r2SCAN+D3(BJ) gives BrCl<sub>6</sub>CsCuK [#119] (remark: doubtful: it includes the strain energy of another functional's geometry) a mixing energy relative to Cs<sub>2</sub>CuBrCl<sub>6</sub> and K<sub>2</sub>CuBrCl<sub>6</sub> in the I4/mmm structure of 1.844 meV/atom.